DFT results

hybrid DFT (HSE06) gives a Nb_Zr center in m-zirconia a defect magnetic moment μ in the q = +1 state of 0 μB, a defect magnetic moment μ in the q = 0 state of 1 μB and a defect magnetic moment μ in the q = -1 state of 2 μB.

DFT (r2SCAN) gives the (111) face of TiFeRhAl (space group F-43m) (top layer Fe, then Al, from the bulk band edges) an ionization potential (IP) of 4.03 eV.